| Crystal | Space group | System | Functional | Remark | Result |
|---|---|---|---|---|---|
| 2H-tungsten diselenide | P6_3/mmc | complex formed by a Mo dopant on a W site and a Cl dopant on a Se site, polytype 2H, measured unit-cell dimensions, charge q = +1 | DFT-r2SCAN | such values missed their lab check, which had only other elements | initial-state Se 3d binding-energy shift from the perfect crystal (mean over 2 atoms 4.2 Å from the defect's centre, the higher in value of 2 sorts there) 0.44 eV; initial-state W 4f binding-energy shift from the perfect crystal (one atom 4.2 Å from the defect's centre) 0.36 eV; initial-state Se 3d binding-energy shift from the perfect crystal (mean over 2 atoms 4.8 Å from the defect's centre) 0.43 eV |
| sphalerite zinc(II) selenide | - | complex formed by the H interstitial and an Al dopant on a Zn site, q = 0 | DFT-r2SCAN | such values missed their lab check, which had only other elements | initial-state Se 3d binding-energy shift from the perfect crystal (mean over 3 atoms 2.5 Å from the defect's centre) 0.05 eV; initial-state Zn 2p binding-energy shift from the perfect crystal (mean over 3 atoms 2.9 Å from the defect's centre) -0.12 eV; initial-state Se 3d binding-energy shift from the perfect crystal (mean over 3 atoms 3.5 Å from the defect's centre) -0.05 eV; initial-state Se 3d binding-energy shift from the perfect crystal (one atom 3.6 Å from the defect's centre) -0.02 eV; initial-state Zn 2p binding-energy shift from the perfect crystal (mean over 6 atoms 4.3 Å from the defect's centre) 0.06 eV |